[DFT (r2SCAN)] Mo3Al (Pm-3n), interstitial P, most stable site, P next to 3 Mo and 2 Al, host Mo displaced off the lattice sites: shortest P-Mo interatomic distance = 2.13 angstrom, shortest P-Al interatomic distance = 2.36 angstrom, d(P–V_Mo) with the vacancy at the nearest ideal Mo site = 1.30 angstrom